compound; symmetry; system; method; remark; result
beryllium diphosphide; P4₁2₁2, #92; (101) facet, top layer BeP, then P, from the bulk band edges; r²SCAN; -; EA 4.27 eV
Ni2Ge; P63/mmc; (10-10) surface, ending in NiGe over 2 Ni; r²SCAN; -; surface formation energy 1.76 J/m²
ordered Cd₀.₁₂₅Zn₀.₈₇₅Se; F4̄3m, #216; nitrogen atom occupying a selenium lattice site, site 16e at 0.87 0.87 0.87; HSE; -; "acceptor ionization energy (0/1-) 0.12 eV; E_CBM - E(0/1-) 2.09 eV"
ordered Ge₀.₁₈₇₅Si₀.₈₁₂₅; P1, #1; (2̄11) facet, top layer Ge₂Si₆, then GeSi₇, from the bulk band edges; HSE; -; valence band maximum below the vacuum level 5.20 eV
RbDyO2; R-3m; N on O's site; r2SCAN with HSE06 band edges; -; emission FWHM at room temperature for electron capture in charge state 0 0.57 eV
TbAl₄; Imma, #74; (001) facet, top layer 2 Al, then TbAl; r²SCAN; -; work function 4.06 eV
Hf₂N₂Se; P6₃/mmc, #194; hydrogen interstitial, in the growth that favours it most; r2SCAN with HSE06 band edges; -; E_form (E_F at midgap) 1.42 eV
Al2O3; -; Ni migration by the interstitial mechanism, corundum, charge 0; r²SCAN; this method missed its lab check; migration barrier in all three dimensions 1.48 eV